Within PBEsol on r2SCAN+rVV10 geometries, Be-alloyed rock-salt MgO containing 2 Be in place of Mg per 16 formula units (one quasi-random cell, (111) film clamped to the lattice of TiN, space group P1, pseudocubic axes a ≤ b ≤ c) (remark: not checked against measurements) is found to have a mean Born effective charge of Be along a of 1.89 e, a mean Born effective charge of Be along b of 1.89 e, a mean Born effective charge of Be along c of 1.94 e, a mean Born effective charge of Mg along a of 1.97 e, a mean Born effective charge of Mg along b of 1.97 e and a mean Born effective charge of Mg along c of 1.97 e.

Within PBEsol on r2SCAN+rVV10 geometries, Be-alloyed rock-salt MgO containing 2 Be in place of Mg per 16 formula units (one quasi-random cell, (001) film at -1% biaxial strain, space group P1, pseudocubic axes a ≤ b) (remark: not checked against measurements) is found to have a mean Born effective charge of Be along a of 1.96 e, a mean Born effective charge of Be along b of 2.02 e, a mean Born effective charge of Be along c of 1.93 e, a mean Born effective charge of Mg along a of 1.96 e, a mean Born effective charge of Mg along b of 1.96 e and a mean Born effective charge of Mg along c of 1.97 e.